Calculated properties

Task: estimate the vdW-DF2 result for Cu6MnO8 in #225.
Answer: N(E) within ~0.4 eV of EF 0.619 states/eV per atom, degree of spin polarisation around EF 0.34 % and maximum spin magnetic moment on a single atom 2.523 Bohr magnetons

Task: estimate the PET-OMAD-S (machine-learned potential) result for W2Nb3C5 in #166.
Answer: c44 171.3 GPa, Poisson's ratio νH in the Hill approximation 0.309, longitudinal sound speed in the polycrystalline material 6.616 km s⁻¹, polycrystalline transverse sound velocity 3.475 km s⁻¹ and Debye temperature from elastic constants 524.8 K

Task: estimate the PET-OMat-S (machine-learned potential) result for BaSm2Se3 in #164.
Answer: cell volume per atom 28.8 Å³/atom

Task: estimate the DFT-HSE06 result for Fr3CuAg2P2 in #12.
Answer: effective mass of electrons 0.32 m_e